Simulation summary

At the r²SCAN level, Bi2Ba2O2Se3 (C2/m) shows a lattice constant a of 14.04 Å, a lattice constant b of 4.202 Å, a lattice constant c of 9.917 Å, a density of 6.583 g/cm³, a mean distance to the nearest neighbour of 2.488 Å and a β of the conventional cell of 124.0 °.

At the PET-OMat-S (machine-learned potential) level, TaRu3Ge2 (P4/mmm) (+0.8% uniaxial strain along [001]) (remark: without LO-TO splitting) shows a highest zone-center phonon of 249 cm⁻¹.

According to HISS+SOC, Al5As2Sb3 (I-4m2) (on the lattice of Ga5As2Sb3) has a calculated smallest direct gap of 1.698 eV.

According to r²SCAN, Zr2SiGeO8 (I-4m2) (+1% biaxial strain parallel to (110)) (remark: without LO-TO splitting) has a highest zone-center phonon of 959 cm⁻¹.

At the PET-OMAD-S (machine-learned potential) level, Al3CuSb2Te2 (P-4m2) shows an elastic constant C44 of 34.46 GPa, a Poisson's ratio (Hill average) of 0.287, a longitudinal speed of sound in a polycrystal of 4.323 km/s, a transverse speed of sound in a polycrystal of 2.362 km/s and an elastic Debye temperature of 258.2 K.

At the GGA-PBEsol level, Hf6CNO (P312) shows a calculated band gap of 0.00 eV.

At the HISS+SOC level, In7PAs6 (R3m) (P = 4 GPa) shows a calculated band gap of 1.13 eV.

According to HSE, AgTiF6 (P-1) ((001) in-plane biaxial strain of +1.5%, no out-of-plane cell relaxation) (remark: without LO-TO splitting) has a highest zone-center phonon of 659 cm⁻¹.

According to r²SCAN, K2CaCdBiSb (I212121) has an electron effective mass of 0.11 electron masses.

At the r²SCAN level, Sc2AgAl (P4/mmm) shows a density of states within about 0.2 eV of the Fermi level of 0.599 states/eV per atom, a mean Fermi velocity of 3.587 10⁵ m/s, a Drude plasma energy (mean over directions) of 3.892 eV, a Drude plasma energy (in the basal plane) of 3.799 eV, a Drude plasma energy (along c) of 4.071 eV and a resistivity times mean free path, ρλ (mean over directions) of 15.46 10⁻¹⁶ Ω m².

At the GGA-PBEsol level, Pb4Sn5Si3 (P3m1) shows an elastic constant C33 of 74.78 GPa, an elastic constant C44 of 16.31 GPa, a Poisson's ratio (Hill average) of 0.311, a longitudinal speed of sound in a polycrystal of 3.233 km/s, a transverse speed of sound in a polycrystal of 1.692 km/s and an elastic Debye temperature of 176.4 K.

According to WC, Sn2SeTe (P4/nmm) has a volume of 28.7 Å³ per atom.

At the HSE level, CuHg2GaTe4 (I-4) shows a formation energy of -0.35 eV per atom.

At the r²SCAN level, Al6GaP4As3 (R3m) (-2% biaxial strain parallel to (11-20)) shows an energy relative to the unstrained cell of 9.678 meV/atom and a mean in-plane stress, positive in tension of -3.657 GPa.

According to PET-OMat-S (machine-learned potential), ZnNiLu2 (Fm-3m) has a volume of 19.3 Å³ per atom.

According to DFT-LDA, Al2C3 (C2/m) (remark: doubtful: it includes the strain energy of another functional's geometry) has a formation energy of 0.56 eV per atom.

At the GGA-PBEsol level, PtK2O2 (Cmc21) shows a formation energy of -1.08 eV per atom.

According to HSE03, AgAu2Cu2 (C2/c) ((001) in-plane biaxial strain of +1.5%, no out-of-plane cell relaxation) has a density of states within about 0.2 eV of the Fermi level of 0.242 states/eV per atom, an energy relative to the unstrained cell of 5.583 meV/atom and a mean in-plane stress, positive in tension of 3.643 GPa.

At the GGA-PBEsol level, PbZr2HfO8 (I-42m) (P = 7.5 GPa) shows a lowest optical phonon at the zone centre (negative if imaginary) of 68.03 cm⁻¹, a mean electronic relative permittivity of 6.031, a long-wavelength refractive index (mean over directions) of 2.456 and a birefringence (extraordinary less ordinary index) of -0.145.

At the PET-OMat-S (machine-learned potential) level, PdTiS2 (R-3m) shows a formation energy of -0.91 eV per atom.

At the HSE level, ZnHg2MgS4 (I-42m) shows a volume of 23.5 Å³ per atom.

According to r²SCAN, NbCu3Se3Te (R3m) has a lattice constant a of 8.189 Å, a lattice constant c of 9.767 Å, a density of 5.692 g/cm³ and a mean distance to the nearest neighbour of 2.464 Å.

According to HSE, Mo8Ta (I4/mmm) (remark: without LO-TO splitting) has a highest zone-center phonon of 296 cm⁻¹.

At the r²SCAN level, Mo3Nb (Fm-3m) shows a lattice constant a of 6.368 Å, a density of 9.795 g/cm³ and a mean distance to the nearest neighbour of 2.757 Å.

At the GGA-PBEsol level, Cu4Zn5 (I4/mmm) (remark: without LO-TO splitting) shows a highest zone-center phonon of 205 cm⁻¹.

According to HSE12s, Zr2VAl3 (R-3m) (-1.2% uniaxial strain along [0001]) (remark: doubtful) has an energy relative to the unstrained cell of 1.778 meV/atom and a uniaxial stress, positive in tension of -2.775 GPa.

At the r²SCAN-L level, SbSO (I4/mmm) (-1% uniaxial strain along [110]) shows a density of states within about 0.2 eV of the Fermi level of 0.070 states/eV per atom.

At the optB86b-vdW level, AlLu (Pm-3m) shows a volume of 21.2 Å³ per atom.

According to GGA-PBEsol, EuMgZnAl (F-43m) (at 1.5 GPa) has a volume of 20.2 Å³ per atom.

According to GGA-PBEsol, NaIH6 (R-3m) has a mean electronic relative permittivity of 5.290 and a long-wavelength refractive index (mean over directions) of 2.300.

According to r²SCAN, AgCuAl2 (I-4m2) has a density of states within about 0.2 eV of the Fermi level of 0.348 states/eV per atom, a mean Fermi velocity of 8.978 10⁵ m/s, a Drude plasma energy (mean over directions) of 7.884 eV, a Drude plasma energy (in the basal plane) of 8.132 eV, a Drude plasma energy (along c) of 7.364 eV and a resistivity times mean free path, ρλ (mean over directions) of 8.545 10⁻¹⁶ Ω m².

At the rMS-RPBEl level, ZnAu2Cu (P4/mmm) (remark: doubtful) shows a mean Fermi velocity of 9.464 10⁵ m/s.